Calculated properties

Formula  Space group  Case  experiment  Theory  Result
tetragonal Cr8Nb  I4/mmm  -  -  r2SCAN meta-GGA  mass density 7.827 g/cm^3; average nearest-neighbour interatomic distance 2.414 Å; unit-cell edge length a 8.656 Å; c 2.882 Å; avg. NN distance at the Nb site (8 neighbors) 2.576 Å
tetragonal AlAuMg2Te4  I-42m  -  -  HSE06 hybrid DFT  V/N 31.7 A^3/atom
trigonal Bi2CN2O2  P-3m1  +2.4% (10-10) biaxial strain  -  r2SCAN meta-GGA  calculated VBM–CBM gap 2.27 eV
monoclinic Mg3Cd5S7Te  Cm  -  -  DFT (PBEsol)  m_h* (harmonic average over directions) 0.469 m0
cubic GaMn3  Fm-3m  +3% (111) biaxial strain  GaMn3 (D0_3, Fm-3m): a = 5.91 Å (cubic, out-of-plane parameter, film on V (001)); unstrained GaMn3 (tetragonal, I4/mmm): density = 7184 kg/m³ (300 K, from X-ray cell)  DFT (PBEsol)  unit-cell edge length a 5.796 Å; mass density 8.013 g/cm^3; average nearest-neighbour interatomic distance 2.431 Å; shortest Ga–X distance (X in the first shell) 2.447 Å; largest Ga–ligand distance in the first coordination shell 2.530 Å; relative change in the (111) interplanar spacing -1.423 %
orthorhombic iron disilicide  -  +3% equibiaxial strain in (100), other strain components zero  unstrained FeSi2 (β, Cmce): band gap = 0.87 eV (pseudo-direct, approximate)  HSE06 hybrid DFT  calculated VBM–CBM gap 1.50 eV
orthorhombic Ni2Co2Hf3Si5  Pmm2  8 GPa  -  vdW-DF3-opt1  calculated VBM–CBM gap 0.00 eV
orthorhombic Sb2Ga3As5  Imm2  -  -  HSE06 hybrid DFT  mass density 4.921 g/cm^3; average nearest-neighbour interatomic distance 2.486 Å; unit-cell edge length a 3.953 Å; cell length b 25.38 Å; c 5.565 Å; avg. NN distance at the Sb site (4 neighbors) 2.979 Å
tetragonal SnFe8  I4/mmm  -  -  DFT (PBEsol)  formation energy from the elements 0.13 eV/atom
tetragonal AuRuTi4  P4/mmm  uniaxial [001] strain of +3.6%  -  SCAN  V/N 16.1 A^3/atom
InAl3As3P  Amm2  +3% shear strain between [100] and [001]  -  mTASK  median energy of optical excitations 5.944 eV
orthorhombic C10H6As4Te4  Fmmm  -  -  HSE06+D3(BJ)  V/N 18.2 A^3/atom